- rhombohedral CoNi₂Mn (R3̄m, no. 166): rev-vdW-DF2 (remark: doubtful: it includes the strain energy of another functional's geometry) formation energy 0.11 eV per atom